Calculated properties

| Formula | Symmetry | Functional | Electron Fermi-surface complexity factor calculated with the HSE06 hybrid functional | Conduction-band DOS effective mass from HSE06 [m0] | Smallest principal electron effective mass (HSE06) [m0] | Largest principal electron effective mass (HSE06) [m0] | Minimum vertical separation between the two lowest conduction bands near the CBM (HSE06) [eV] | Assured electron complexity factor (HSE06) |
|---|---|---|---|---|---|---|---|---|
| AlCuGeSe4 | I-4 | a calculation of masses (PBEsol's bands fitted to HSE06's, with spin-orbit coupling) | 1.2 | 0.61 | 0.42 | 0.66 | 0.96 | 1.0 |